Computed values

| Formula | Symmetry | Theory | Result |
|---|---|---|---|
| tetragonal HfMg<sub>2</sub>Sc<sub>5</sub> | I4/mmm | r2SCAN meta-GGA | elastic constant (C11) 82.2 GPa; elastic constant (C12) 43.8 GPa; elastic constant (C13) 46.9 GPa; elastic constant (C33) 74.0 GPa; elastic constant (C44) 60.4 GPa; elastic constant (C66) 45.6 GPa |
| TiOF | P2/m | r2SCAN+U | elastic constant (C44) 45.0 GPa; elastic constant (C55) 49.1 GPa; elastic constant (C66) 53.6 GPa; elastic constant (C15) 2.1 GPa; elastic constant (C25) -0.1 GPa; elastic constant (C35) -11.9 GPa |
| orthorhombic AgLa<sub>2</sub>MnSe<sub>5</sub> | Cmcm | r2SCAN meta-GGA | elastic constant (C44) 21.3 GPa; elastic constant (C55) 16.6 GPa; elastic constant (C66) 23.8 GPa |
| monoclinic O<sub>9</sub>Pb<sub>3</sub>TiZr<sub>2</sub> | Cm | r2SCAN meta-GGA | elastic constant (C46) 11.5 GPa |
| MgTiNi2Sb2 | I-42d | r2SCAN meta-GGA | elastic constant (C11) 210 GPa; elastic constant (C12) 69.8 GPa; elastic constant (C13) 66.9 GPa; elastic constant (C33) 213 GPa; elastic constant (C44) 73.9 GPa; elastic constant (C66) 71.2 GPa |
| ZrTi6Sn6 | P6/mmm | r2SCAN meta-GGA | elastic constant (C11) 190 GPa; elastic constant (C12) 52.8 GPa; elastic constant (C13) 56.0 GPa; elastic constant (C33) 179 GPa; elastic constant (C44) 63.7 GPa |
| Y3Fe2Ge4 | C2/m | r2SCAN meta-GGA | elastic constant (C46) 10.5 GPa |
| cubic AgNb<sub>6</sub>Pt | Pm-3 | r2SCAN meta-GGA | elastic constant (C11) 363 GPa; elastic constant (C12) 111 GPa; elastic constant (C44) 56.4 GPa |
| orthorhombic F<sub>4</sub>MgPd | Cmmm | r2SCAN meta-GGA | elastic constant (C44) 50.9 GPa; elastic constant (C55) 19.2 GPa; elastic constant (C66) 8.5 GPa |
| triclinic (C<sub>6</sub>H<sub>8</sub>N<sub>2</sub>)(C<sub>6</sub>I<sub>2</sub>F<sub>4</sub>) | P-1 | r2SCAN+rVV10 | elastic constant (C44) 7.0 GPa; elastic constant (C55) 16.9 GPa; elastic constant (C66) 11.4 GPa; elastic constant (C14) -3.5 GPa; elastic constant (C15) -11.9 GPa; elastic constant (C16) 4.5 GPa |
| tetragonal AlBa<sub>2</sub>Si<sub>3</sub>Zn<sub>4</sub> | P-4m2 | r2SCAN meta-GGA | elastic constant (C11) 108 GPa; elastic constant (C12) 37.3 GPa; elastic constant (C13) 44.0 GPa; elastic constant (C33) 107 GPa; elastic constant (C44) 42.3 GPa; elastic constant (C66) 46.6 GPa |
| Sr2CdUO6 | P21/c | r2SCAN meta-GGA | elastic constant (C46) -0.5 GPa |
| orthorhombic Cu<sub>5</sub>La<sub>2</sub>Pd<sub>5</sub> | Pmmm | r2SCAN meta-GGA | elastic constant (C44) 42.9 GPa; elastic constant (C55) 49.2 GPa; elastic constant (C66) 44.4 GPa |
| RhPd2Pt2 | C2/m | r2SCAN meta-GGA | elastic constant (C46) -3.0 GPa |
| rhombohedral AlMg<sub>2</sub>O<sub>6</sub>Sb | R3 | r2SCAN meta-GGA | elastic constant (C15) 14.4 GPa |
| triclinic O<sub>13</sub>P<sub>2</sub>V<sub>4</sub> | P1 | r2SCAN+U | elastic constant (C45) 9.7 GPa; elastic constant (C46) 8.3 GPa; elastic constant (C56) -3.1 GPa |